Calculated properties

According to DFT-LDA, 4H-silicon carbide [P63mc] (starting from P63mc structure 1) has a relative energy vs. the P3m1 polymorph of -548.9 meV atom⁻¹.